Simulation summary

a (10-11) Ru GB with F solute occupying the substitutional site with less free volume was studied in PET-MAD (a learned potential), where its grain boundary segregation energy per defect equals -1.78 eV and its excess volume per unit grain boundary area equals 0.801 Å.
a Σ5(210) grain boundary in Rh with P in hole 1 and its roomy atom taken out was studied in r²SCAN, where its grain boundary segregation energy per defect equals -1.47 eV, its excess volume per unit grain boundary area equals 1.63 Å and its area-specific resistance equals 0.7518 fΩ m².